Simulation summary

Ru(0001), with a quarter layer of O in hcp hollows (2×2), C atom (bonded to 3 C and Ru; one of 3 alike) of intact adsorbed (2,4-dimethylpentadienyl)(ethylcyclopentadienyl)ruthenium, coverage 0.99 per nm² by RPBE ΔSCF on r2SCAN+rVV10 geometries (remark: its lab check passed, but had no case like this) → core-level C 1s binding energy (from the Fermi level, calibrated to one measured line) 285.28 eV
(110) surface of molybdenum with a 2×1 superstructure of oxygen in threefold hollows at half-monolayer coverage, C atom (in C8H10O2Ru; bonded to O and Ru) of reacted tricarbonyl(2,3-dimethylbutadiene)ruthenium (split into C8H10O2Ru (on Mo and O) and CO (on Mo)), surface concentration Γ = 0.89 nm⁻² by r2SCAN ΔSCF on r2SCAN+rVV10 geometries (remark: its lab check passed, but had no case like this; other products may be lower) → core-level C 1s binding energy (from the Fermi level, calibrated to one measured line) 286.46 eV
fluorinated monoclinic HfO2(-111), with 18.3 F per nm², C atom (bonded to 3 H and C; one of 2 alike) of intact adsorbed acetylacetone (enol), coverage 0.76 per nm² by r2SCAN ΔSCF on r2SCAN+rVV10 geometries (remark: its lab check passed, but had no case like this; the surface is metastable, as it has a lower form; a bond of the surface opens) → core-level C 1s binding energy (from the vacuum level of the adsorbate-free surface, calibrated to one measured line) 292.33 eV
gaseous (bis(trimethylsilyl)amido)diethylindium (InEt2(hmds)), C atom (bonded to 3 H and C; one of 2 alike), in the isolated-molecule limit by r2SCAN ΔSCF on r2SCAN+rVV10 geometries (remark: its lab check passed, but lacked some of these elements) → core-level C 1s binding energy (from the vacuum level, calibrated to one measured line) 290.22 eV, core-level C 1s binding-energy shift (relative to C bonded to 4 H in gaseous CH4) -0.62 eV, initial-state part of the C 1s shift (relative to C bonded to 4 H in gaseous CH4) 0.32 eV, final-state (screening) part of the C 1s shift (relative to C bonded to 4 H in gaseous CH4) -0.94 eV
amorphous SiO₂ bearing 4.1 OH groups per square nanometer, C atom (in C3H6O; bonded to O and 2 C, and to O of the surface) of reacted acetone (inserted into a surface Si-O bond), surface concentration Γ = 0.69 nm⁻² by PBEsol ΔSCF on r2SCAN+rVV10 geometries (remark: its lab check passed, but had no case like this; one small patch, and a learned potential made the glass; the surface is metastable, as it has a lower form; other products may be lower) → core-level C 1s binding energy (from the vacuum level of the adsorbate-free surface, calibrated to one measured line) 294.31 eV
clean NiSi(010) slab (Miller indices referred to the Pnma cell with b shortest), C atom (in C3H5O; bonded to 3 H and C) of reacted EtCOOH (split into C3H5O (on Ni and Si) and OH (on Si)), surface concentration Γ = 0.89 nm⁻² by PBEsol ΔSCF on r2SCAN+rVV10 geometries (remark: its lab check passed, but had no case like this; the thin slab distorts; the surface is metastable, as it has a lower form; other products may be lower) → core-level C 1s binding energy (from the Fermi level, calibrated to one measured line) 284.40 eV
adsorbate-free Ir (111) facet, C atom (in C2H5; bonded to 3 H and C; one of 2 alike) of the adsorbed product of the step ZnEt* → Zn* + Et* (earlier: ZnEt2 dissociates at its bond to Et), surface concentration Γ = 0.98 nm⁻² by r2SCAN ΔSCF on r2SCAN+rVV10 geometries (remark: its lab check passed, but had no case like this; the product may have lower forms) → core-level C 1s binding energy (from the Fermi level, calibrated to one measured line) 283.64 eV
monoclinic HfO2(001) between Ti3AlC(001) electrodes, C atom (bonded to 6 Ti at 2.04 to 2.16 Å; 4.0 Å from the defect's centre; 2.0 Å into the electrode from the electrode's outer plane) at a C vacancy (2.0 Å into the electrode from the electrode's outer plane) in a stack by r2SCAN ΔSCF (remark: atoms' shifts narrowly missed their lab check; one small model of the interface; the stack's own moments are left out) → core-level C 1s binding energy (from the Fermi level, calibrated to one measured line) 282.05 eV, core-level C 1s binding-energy shift (relative to the mean line inside the electrode without the defect) 0.07 eV